DFT results

formula	space group	case	method	calculated lowest direct band-gap energy E_dir [eV]
In2GaAl2N5	R3m, no. 160	(0001) biaxial strain, ε = +1.2%	GGA-PBEsol	0.736